Nb3TeI7 [P63mc] by r2SCAN+rVV10 → 5p orbital population per I atom (occupied states) 5.1, band center ε_5p − E_VBM of occupied I states -2.91 eV
C4H8N16O2 [P-1] by HSE06 → theoretical direct gap E_g^dir 2.47 eV, bandgap calculated with spin–orbit coupling (SOC) 2.47 eV
Na4PoSe [P4/mmm] by r2SCAN+rVV10 → electron DOS mass m_de 0.22 m0, 300 K effective density of conduction-band states N_C 2.6e+18 cm^-3, energy separation to the next conduction band 1.28 eV, effective mass (holes) 1.1 m0, m*_DOS,h 6.5 m0, effective density of states at the valence band edge at 300 K 4.1e+20 cm^-3
C6H6S5 [P21/c] by r2SCAN+rVV10 shifted to the HSE06 gap → long-wavelength index of refraction 2.08, electronic part of the relative permittivity (ε_el) 4.31, index of refraction at 589 nm 2.21, long-wavelength Δn 0.454, birefringence Δn at 589 nm 0.589, V-number 8.2
Na3NO4 [Pbca] by r²SCAN → atomic volume 11.5 Å3/atom
ZrMn6AlSn5 intermetallic [P-6m2] by r²SCAN → NN Mn–Al separation 2.66 Å, NN Mn–Sn separation 2.70 Å, NN Zr–Sn separation 2.98 Å
cesium rubidium potassium fluoride Cs3Rb4KF8 [R-3m] by r²SCAN → m_h (∥ ab) 3.5 m0, c-axis hole effective mass 3.6 m0
Zr6RuIn2 intermetallic [P-62m] by r²SCAN → Fermi-level DOS projected onto Zr 4d orbitals (per eV per Zr atom) 1.22, Fermi-level DOS projected onto Ru 4d orbitals (per eV per Ru atom) 0.46, Fermi-level DOS projected onto In 5s orbitals (per eV per In atom) 0.023, Fermi-level DOS projected onto In 5p orbitals (per eV per In atom) 0.34
terbium dysprosium chloride TbDyCl3 [C2/m] by r2SCAN+rVV10 → ΔE(VB1–VB2) 0.20 eV
CaLaZnGe [F-43m] by r²SCAN → reflectance dip wavelength 650 nm, dip reflectivity R_dip 42 %
lanthanum yttrium tungsten carbide LaYW2C3 [Cm] by r²SCAN → NN W–C separation 2.04 Å, NN Y–C separation 2.45 Å, NN La–C separation 2.59 Å
Au3InSn2 intermetallic [I4/mmm] by r²SCAN → 5s orbital population per Sn atom (occupied states) 1.7, barycentre of the filled part of the Sn 5s band referenced to the Fermi energy -7.01 eV, 5p orbital population per Sn atom (occupied states) 2.5, barycentre of the filled part of the Sn 5p band referenced to the Fermi energy -3.49 eV
LaSc2Mg intermetallic [P4mm] by r²SCAN → unscreened plasma frequency 2.89 eV, root mean square (RMS) electron velocity on the Fermi surface 3.31 ×10⁵ m/s, ρ_0λ product 20.8 ×10⁻¹⁶ Ω m², minimum plasma energy ħω_p 1.63 eV, largest principal value of ω_p 3.35 eV, ρ_0λ along the best axis 15.8 ×10⁻¹⁶ Ω m²
barium platinum tin arsenide BaPt2SnAs [P21/m] by r²SCAN → formation enthalpy -0.88 eV atom⁻¹
Tl3PrY2Te6 [C2/m] by r2SCAN+rVV10 → electron effective mass m_e* along the a direction 0.42 m0, electron effective mass m_e* along the b direction 0.46 m0, m_e* (⊥ ab) 4.2 m0
scandium titanium nitride Sc5Ti3N8 [R-3m] by r²SCAN → interband ε_2 at 0.5 eV 11, interband ε_2 at 0.75 eV 3.1, interband ε_2 at 1 eV 1.8, interband ε_2 at 1.25 eV 1.3, interband ε_2 at 1.5 eV 1.2, interband ε_2 at 2 eV 1.2